DFT results

We ran PBEsol on InTa<sub>2</sub>Ti<sub>2</sub> (I4/mmm) (wavelength: 555, thickness: 200) and found that its minimum plasma frequency over polarization directions is 1.90 eV, its ratio of the second-largest to the largest principal plasma energy is 1, its reflectivity at 555 nm is 51 %, its plasmonic quality factor −ε<sub>1</sub>/ε<sub>2</sub> at 555 nm is 0.06, its lightness L* is 78.4 and its redness (a*) is 4. We ran r2SCAN on Ga<sub>5</sub>CdO<sub>8</sub> (F-43m) and found that its minimum plasma frequency over polarization directions is 2.88 eV, its ratio of the second-largest to the largest principal plasma energy is 1, its solar absorptance α<sub>s</sub> (flat surface) is 75 %, its visible light transmittance of a film 10 nm thick is 93 %, its plasmonic quality factor −ε<sub>1</sub>/ε<sub>2</sub> at 633 nm is 0.00 and its reflectivity at 633 nm is 8 %. We ran r2SCAN+rVV10 on BiLa<sub>2</sub>Te (I4<sub>1</sub>/amd) and found that its minimum plasma frequency over polarization directions is 3.68 eV, its ratio of the second-largest to the largest principal plasma energy is 1, its solar absorptance α<sub>s</sub> (flat surface) is 62 %, its visible light transmittance of a film 10 nm thick is 47 %, its plasmonic quality factor −ε<sub>1</sub>/ε<sub>2</sub> at 1064 nm is 0.00 and its reflectivity at 1064 nm is 15 %. We ran PBEsol on BiNd<sub>2</sub>O<sub>2</sub> (I4/mmm) (wavelength: 633, thickness: 10) and found that its minimum plasma frequency over polarization directions is 0.23 eV, its ratio of the second-largest to the largest principal plasma energy is 1, its width of the transparency window above the lowest plasmon is 0.30 eV, its reflectivity at 633 nm is 24 %, its plasmonic quality factor −ε<sub>1</sub>/ε<sub>2</sub> at 633 nm is 0.00 and its lightness L* is 48. We ran r2SCAN on Ta<sub>5</sub>GeB<sub>2</sub> (I4/mcm) (wavelength: 633, thickness: 10) and found that its minimum plasma frequency over polarization directions is 3.50 eV, its ratio of the second-largest to the largest principal plasma energy is 1, its reflectivity at 633 nm is 52 %, its plasmonic quality factor −ε<sub>1</sub>/ε<sub>2</sub> at 633 nm is 0.00, its lightness L* is 76 and its redness (a*) is 1. We ran r2SCAN on Ti4CuO2 (Cmcm) (wavelength: 633, thickness: 10) and found that its minimum plasma frequency over polarization directions is 2.70 eV, its ratio of the second-largest to the largest principal plasma energy is 0.80, its reflectivity at 633 nm is 54 %, its plasmonic quality factor −ε<sub>1</sub>/ε<sub>2</sub> at 633 nm is 0.00, its lightness L* is 79 and its redness (a*) is -1. We ran r2SCAN+rVV10 on TaS2 (P-6m2) and found that its minimum plasma frequency over polarization directions is 0.47 eV, its ratio of the second-largest to the largest principal plasma energy is 1, its solar absorptance α<sub>s</sub> (flat surface) is 71 %, its visible light transmittance of a film 10 nm thick is 61 %, its plasmonic quality factor −ε<sub>1</sub>/ε<sub>2</sub> at 633 nm is 0.00 and its reflectivity at 633 nm is 25 %. We ran r2SCAN+rVV10 on Mg3Bi2O (Cmcm) and found that its minimum plasma frequency over polarization directions is 1.42 eV, its ratio of the second-largest to the largest principal plasma energy is 0.71, its solar absorptance α<sub>s</sub> (flat surface) is 43 %, its visible light transmittance of a film 10 nm thick is 52 %, its plasmonic quality factor −ε<sub>1</sub>/ε<sub>2</sub> at 633 nm is 0.00 and its reflectivity at 633 nm is 58 %. When PdNb<sub>3</sub> (Cmmm) (wavelength: 555, thickness: 200) is calculated with PBEsol, the minimum plasma frequency over polarization directions is 4.81 eV, the ratio of the second-largest to the largest principal plasma energy is 0.84, the reflectivity at 555 nm is 64 %, the plasmonic quality factor −ε<sub>1</sub>/ε<sub>2</sub> at 555 nm is 0.37, the lightness L* is 84 and the redness (a*) is 2. We ran PBEsol on Pd<sub>2</sub>Zr<sub>4</sub>O (Fd-3m) (wavelength: 633, thickness: 10) and found that its minimum plasma frequency over polarization directions is 1.80 eV, its ratio of the second-largest to the largest principal plasma energy is 1, its reflectivity at 633 nm is 51 %, its plasmonic quality factor −ε<sub>1</sub>/ε<sub>2</sub> at 633 nm is 0.07, its lightness L* is 72 and its redness (a*) is 5. We ran r2SCAN on GaInPt<sub>2</sub> (Pmmn) (wavelength: 1200, thickness: 10) and found that its minimum plasma frequency over polarization directions is 4.83 eV, its ratio of the second-largest to the largest principal plasma energy is 0.89, its reflectivity at 1200 nm is 81 %, its plasmonic quality factor −ε<sub>1</sub>/ε<sub>2</sub> at 1200 nm is 1.68, its lightness L* is 77 and its redness (a*) is 0.00. When Sc<sub>2</sub>GeO<sub>2</sub> (I4/mmm) is calculated with r2SCAN+rVV10, the minimum plasma frequency over polarization directions is 0.64 eV, the ratio of the second-largest to the largest principal plasma energy is 1, the solar absorptance α<sub>s</sub> (flat surface) is 44 %, the visible light transmittance of a film 10 nm thick is 84 %, the plasmonic quality factor −ε<sub>1</sub>/ε<sub>2</sub> at 633 nm is 0.00 and the reflectivity at 633 nm is 66 %. When Sc<sub>2</sub>AsTe (R-3m) is calculated with r2SCAN, the minimum plasma frequency over polarization directions is 2.59 eV, the ratio of the second-largest to the largest principal plasma energy is 1, the solar absorptance α<sub>s</sub> (flat surface) is 61 %, the visible light transmittance of a film 10 nm thick is 46 %, the plasmonic quality factor −ε<sub>1</sub>/ε<sub>2</sub> at 800 nm is 0.00 and the reflectivity at 800 nm is 34 %. We ran r2SCAN+rVV10 on Ga<sub>3</sub>Te<sub>4</sub> (P-43m) and found that its minimum plasma frequency over polarization directions is 3.54 eV, its ratio of the second-largest to the largest principal plasma energy is 1, its solar absorptance α<sub>s</sub> (flat surface) is 65 %, its visible light transmittance of a film 10 nm thick is 54 %, its plasmonic quality factor −ε<sub>1</sub>/ε<sub>2</sub> at 633 nm is 0.00 and its reflectivity at 633 nm is 25 %. When SnAsTe<sub>3</sub> (R3m) (wavelength: 633, thickness: 10) is calculated with r2SCAN, the minimum plasma frequency over polarization directions is 3.88 eV, the ratio of the second-largest to the largest principal plasma energy is 0.98, the reflectivity at 633 nm is 64 %, the plasmonic quality factor −ε<sub>1</sub>/ε<sub>2</sub> at 633 nm is 0.04, the lightness L* is 86 and the redness (a*) is -1. We ran r2SCAN on DyTh3Pd12 (P4/mmm) and found that its minimum plasma frequency over polarization directions is 3.38 eV, its ratio of the second-largest to the largest principal plasma energy is 1, its solar absorptance α<sub>s</sub> (flat surface) is 52 %, its visible light transmittance of a film 10 nm thick is 18 %, its plasmonic quality factor −ε<sub>1</sub>/ε<sub>2</sub> at 633 nm is 0.00 and its reflectivity at 633 nm is 50 %. We ran r2SCAN on TiScN<sub>2</sub> (R-3m) (wavelength: 633, thickness: 10) and found that its minimum plasma frequency over polarization directions is 5.62 eV, its ratio of the second-largest to the largest principal plasma energy is 1, its width of the transparency window above the lowest plasmon is 0.00 eV, its reflectivity at 633 nm is 25 %, its plasmonic quality factor −ε<sub>1</sub>/ε<sub>2</sub> at 633 nm is 0.09 and its lightness L* is 51. We ran r2SCAN on InV2O5 (Cmcm) and found that its minimum plasma frequency over polarization directions is 0.30 eV, its ratio of the second-largest to the largest principal plasma energy is 0.13, its solar absorptance α<sub>s</sub> (flat surface) is 81 %, its visible light transmittance of a film 10 nm thick is 90 %, its plasmonic quality factor −ε<sub>1</sub>/ε<sub>2</sub> at 633 nm is 0.00 and its reflectivity at 633 nm is 11 %. When AlGa<sub>2</sub>Y<sub>6</sub> (Pnma) (wavelength: 555, thickness: 200) is calculated with r2SCAN, the minimum plasma frequency over polarization directions is 1.40 eV, the ratio of the second-largest to the largest principal plasma energy is 1, the reflectivity at 555 nm is 52 %, the plasmonic quality factor −ε<sub>1</sub>/ε<sub>2</sub> at 555 nm is 0.14, the lightness L* is 77.3 and the redness (a*) is 1. We ran r2SCAN on Ti<sub>4</sub>ScN<sub>6</sub> (Cmcm) (wavelength: 5000, thickness: 10) and found that its minimum plasma frequency over polarization directions is 1.19 eV, its ratio of the second-largest to the largest principal plasma energy is 0.41, its reflectivity at 5000 nm is 66 %, its plasmonic quality factor −ε<sub>1</sub>/ε<sub>2</sub> at 5000 nm is 1.37, its lightness L* is 64 and its redness (a*) is -2. We ran PBEsol on InZr<sub>2</sub>Sc (I4/mmm) (wavelength: 555, thickness: 200) and found that its minimum plasma frequency over polarization directions is 2.99 eV, its ratio of the second-largest to the largest principal plasma energy is 1, its reflectivity at 555 nm is 56 %, its plasmonic quality factor −ε<sub>1</sub>/ε<sub>2</sub> at 555 nm is 0.17, its lightness L* is 80.6 and its redness (a*) is 4. We ran r2SCAN on Ruddlesden-Popper Fe<sub>2</sub>Sr<sub>3</sub>O<sub>7</sub> and found that its minimum plasma frequency over polarization directions is 0.50 eV, its ratio of the second-largest to the largest principal plasma energy is 1, its solar absorptance α<sub>s</sub> (flat surface) is 66 %, its visible light transmittance of a film 10 nm thick is 48 %, its plasmonic quality factor −ε<sub>1</sub>/ε<sub>2</sub> at 633 nm is 0.00 and its reflectivity at 633 nm is 25 %. We ran r2SCAN on FeTi<sub>2</sub>Si<sub>2</sub> (C2/m) (wavelength: 633, thickness: 10) and found that its minimum plasma frequency over polarization directions is 1.87 eV, its ratio of the second-largest to the largest principal plasma energy is 0.99, its reflectivity at 633 nm is 55 %, its plasmonic quality factor −ε<sub>1</sub>/ε<sub>2</sub> at 633 nm is 0.00, its lightness L* is 77 and its redness (a*) is 1. When Heusler Ni<sub>2</sub>MgSb is calculated with r2SCAN, the minimum plasma frequency over polarization directions is 5.72 eV, the ratio of the second-largest to the largest principal plasma energy is 1, the solar absorptance α<sub>s</sub> (flat surface) is 44 %, the visible light transmittance of a film 10 nm thick is 18 %, the plasmonic quality factor −ε<sub>1</sub>/ε<sub>2</sub> at 633 nm is 0.00 and the reflectivity at 633 nm is 55 %.